Simulation summary

Cr2MnRu3Ge2 in No. 115 | DFT (PBEsol) | heat of formation -0.15 eV/atom
WSiAs in No. 12 | r2SCAN+rVV10 | volume 16.1 Å3/atom
InP: InP with 2 C and 2 O added, and 1 In and 1 P removed, in charge state −2, structure ab913e | PBEsol | energy change from the start -2.52 eV
Pd2In3Sn in No. 224 | DFT (r2SCAN) | magnetization M 0.00 Bohr magnetons per atom